| crystal | space group | system | method | remark | substitution energy [eV] |
|---|---|---|---|---|---|
| ordered YTe₀.₅S₀.₅ | P6₃/mmc, #194 | substitutional N on the S site (NS), 1 out of 8 | MS-B86bl | doubtful: it includes the strain energy of another functional's geometry | 1.39 |
| HfCu2 | P6/mmm | Au substituting for Cu, 1 in 24 | DFT-r2SCAN | - | -0.55 |
| Ag1 Cu1 Ge1 Hg1 Te4 | I4̄, #82 | substitutional Ga on the Ge site (GaGe), 1 out of 4 | optPBE-vdW | - | -0.63 |
| In4 N3 P1 | P3m1, #156 | substitutional Ga on the In site (GaIn) (site 2 of 4), 1 out of 16 | r2SCAN+SOC | doubtful: it includes the strain energy of another functional's geometry | -0.08 |
| Al4 As3 Ga2 N3 | P3m1, #156 | substitutional Hg on the Al site (HgAl) (next to 4 As), 1 out of 12 | vdW-DF3-opt1 | doubtful: it includes the strain energy of another functional's geometry | 1.59 |
| Al5 Nb1 Ti1 W1 | P4/mmm, #123 | substitutional Zn on the Al site (ZnAl) (next to 6 Al, 2 Nb, 2 Ti and 2 W), 1 out of 20 | PET-OMat-S (machine-learned potential) | - | 0.18 |
| Al2 C2 Mo3 Nb1 | P3m1, #156 | substitutional Si on the Al site (SiAl) (next to 6 Al, 3 Mo and 3 Nb), 1 out of 8 | DFT-PBEsol | - | 0.13 |
| Au2 Cu1 Ti1 | P4/mmm, #123 | substitutional Hg on the Au site (HgAu), 1 out of 16 | BEEF-vdW | doubtful: it includes the strain energy of another functional's geometry | 0.90 |